non-crystalline Ge–Te–Se–S (33 at.% Ge, 29 at.% Te, 7 at.% Se and 31 at.% S) by r2SCAN with HSE06's shift (remark: a learned potential made the glass; this method failed a lab check: Tauc gap, between like materials) -> calculated Tauc gap energy E_T 0.836 eV
amorphous Sn75In14W11 oxide by r2SCAN with HSE06's shift (remark: a learned potential made the glass) -> calculated Tauc gap energy E_T 2.889 eV, n(633 nm) 2.082
non-crystalline lanthanum niobium titanium oxide (Nb/(La+Nb+Ti) = 0.33, Ti/(La+Nb+Ti) = 0.33) by r2SCAN with HSE06's shift (remark: a learned potential made the glass) -> calculated Tauc gap energy E_T 4.300 eV, n(633 nm) 2.185
amorphous Ge23Sb22Sn8Se47 by r2SCAN with HSE06's shift (remark: a learned potential made the glass; this method failed a lab check: Tauc gap, between like materials) -> calculated Tauc gap energy E_T 0.842 eV
non-crystalline hafnium aluminum silicon oxide (Al/(Hf+Al+Si) = 0.19, Si/(Hf+Al+Si) = 0.13) by r2SCAN with HSE06's shift (remark: a learned potential made the glass) -> calculated Tauc gap energy E_T 5.791 eV, n(633 nm) 1.940
non-crystalline silicon calcium oxide (Ca/(Si+Ca) = 0.44) by r2SCAN with HSE06's shift (remark: a learned potential made the glass) -> calculated Tauc gap energy E_T 6.341 eV, n(633 nm) 1.601
non-crystalline Hf-Si-O (cation ratio Hf:Si = 88:12) by r2SCAN with HSE06's shift (remark: a learned potential made the glass) -> calculated Tauc gap energy E_T 5.593 eV, n(633 nm) 2.027
non-crystalline SiZrON (34.5 at.% Si, 6.6 at.% Zr, 12.4 at.% O and 46.5 at.% N) by r2SCAN with HSE06's shift (remark: a learned potential made the glass) -> calculated Tauc gap energy E_T 3.472 eV, n(633 nm) 2.082
amorphous Hf52Si39Nb9 oxide by r2SCAN with HSE06's shift (remark: a learned potential made the glass) -> calculated Tauc gap energy E_T 4.683 eV, n(633 nm) 1.839
non-crystalline hafnium silicon lutetium oxide (Si/(Hf+Si+Lu) = 0.3, Lu/(Hf+Si+Lu) = 0.16) by r2SCAN with HSE06's shift (remark: a learned potential made the glass) -> calculated Tauc gap energy E_T 5.730 eV, n(633 nm) 1.910
non-crystalline SiAlON (31.3 at.% Si, 4.7 at.% Al, 52.5 at.% O and 11.5 at.% N) by r2SCAN with HSE06's shift (remark: a learned potential made the glass) -> calculated Tauc gap energy E_T 5.924 eV, n(633 nm) 1.598
non-crystalline magnesium aluminum hafnium oxide (Al/(Mg+Al+Hf) = 0.37, Hf/(Mg+Al+Hf) = 0.24) by r2SCAN with HSE06's shift (remark: a learned potential made the glass) -> calculated Tauc gap energy E_T 5.570 eV, n(633 nm) 1.802